Computed values

| Crystal | Space group | System | Method | Remark | κph [W/m·K] | Isotopically pure lattice thermal conductivity [W/m·K] | Lattice thermal conductivity at a grain size of 100 nm [W/m·K] | Lattice component of thermal diffusivity [mm²/s] | Heat capacity at constant volume (Cv) [MJ/(m³ K)] | Anharmonic phonon line width in % of frequency (heat-capacity-weighted average) |
|---|---|---|---|---|---|---|---|---|---|---|
| Al₂MgSe₂Te₂ | #1 | calculated at 300 K | r2SCAN+rVV10 | - | 6.3 | 6.5 | 3.4 | 4.8 | 1.32 | 0.80 |
| Bi₂Ge₃Te₆ | #160 | calculated at 600 K | r2SCAN+rVV10 | metallic, and in good metals electrons carry most of the heat; the lattice part leaves out scattering by electrons, so may be too high | 0.69 | 0.70 | 0.66 | 0.51 | 1.35 | 4.6 |